Formula  Space group  System  Theory  Theoretical band gap Eg [eV]  experimental value
AlAsInSb  Pmm2, orthorhombic  -  PBE+D4  0.18  -
Ga3P2As  P3m1  -  GW (G0W0 from LDA)  1.68  -
Al8P3As5  Pm  -2.4% uniaxial strain along [001]  HSE06@PBE  1.85  -
Al3TeSeS  -  sheet  HSE06@PBE  2.54  -
Pt2GeSi  P21/m  -  SCAN  0.00  -
CsSrBr3 (cesium strontium bromide)  P1, triclinic  -  PBE0@PBE  6.05  -
t-zirconia  -  uniaxial [110] strain of +3.6%, laterally clamped  GW (G0W0 from PBE)  5.11  unstrained ZrO2 (tetragonal, P42/nmc): band gap = 5.8 eV
B3InP4  P-43m, cubic  -  PBEsol0  1.26  -
cubic indium nitride  -  -3% biaxial (001) strain at constant perpendicular cell length  HSEsol  0.66  unstrained InN (zincblende, F-43m): band gap = 0.61 eV (direct)
BiInSe3  -  atomically thin sheet, biaxially strained in plane by +1.6%  DFT (PBEsol)  0.95  -
O6PbSr2Ti  Amm2, orthorhombic  -  DFT (PBE)  0.89  -
As4CsF13  I-4, tetragonal  -  HSE06@PBE  6.89  -